DFT results

rev-vdW-DF2 gives Nb substituting for one Ti atom 4.2 Å beneath the Si-terminated (021) surface of C49-TiSi$_{2}$ (cell axes ordered a < c < b) (remark: the real surface would probably be partly covered by its own adatoms) a z(Nb) − z(top atoms of clean surface) of -4.18 Å, a Nb displacement from the ideal lattice site of 0.01 Å, a minimum Nb–Si interatomic distance of 2.60 Å, a net Bader charge of Nb of 0.78 e and a maximal displacement magnitude among host atoms of 0.05 Å.
rev-vdW-DF2 predicts that Nb in place of one N atom 4.3 Å below the TiN(100) surface (Nb relaxes off the site) has a z(Nb) − z(top atoms of clean surface) of -4.69 Å, a Nb displacement from the ideal lattice site of 0.96 Å, a minimum Nb–N interatomic distance of 2.21 Å, a minimum Nb–Ti interatomic distance of 2.22 Å, a net Bader charge of Nb of 0.01 e and a maximal displacement magnitude among host atoms of 0.57 Å.
rev-vdW-DF2 predicts that Nb substituting for one Ti atom at a depth of 3.1 Å in Si/Ti-terminated TiSi(210) (lattice constants b < c < a) has a z(Nb) − z(top atoms of clean surface) of -3.14 Å, a Nb displacement from the ideal lattice site of 0.01 Å, a minimum Nb–Si interatomic distance of 2.60 Å, a minimum Nb–Ti interatomic distance of 2.97 Å, a net Bader charge of Nb of 0.69 e and a maximal displacement magnitude among host atoms of 0.05 Å.
rev-vdW-DF2 predicts that substitutional Nb at a lattice site 2.2 Å below the stepped Ir(211) surface has a z(Nb) − z(top atoms of clean surface) of -2.16 Å, a Nb displacement from the ideal lattice site of 0.09 Å, a minimum Nb–Ir interatomic distance of 2.59 Å, a net Bader charge of Nb of 1.52 e and a maximal displacement magnitude among host atoms of 0.05 Å.
rev-vdW-DF2 gives Nb in place of one Ir atom 0.8 Å below the Si-terminated IrSi(011) surface (axes b < a < c) a z(Nb) − z(top atoms of clean surface) of -0.70 Å, a Nb displacement from the ideal lattice site of 0.28 Å, a minimum Nb–Si interatomic distance of 2.55 Å, a minimum Nb–Ir interatomic distance of 2.65 Å, a net Bader charge of Nb of 1.15 e and a maximal displacement magnitude among host atoms of 0.38 Å.